Computed values

At the DFT (r2SCAN) level, W7Mo in P-4m2 (-2% uniaxial strain along [110]) (remark: doubtful) shows a density of states within about 0.2 eV of the Fermi level of 0.355 states/eV per atom. At the DFT (r2SCAN) level, AlZr2C MAX phase (-2% isotropic strain within the (0001) plane) shows a density of states within about 0.2 eV of the Fermi level of 0.323 states/eV per atom, an energy relative to the unstrained cell of 13.62 meV/atom and a mean in-plane stress, positive in tension of -6.450 GPa.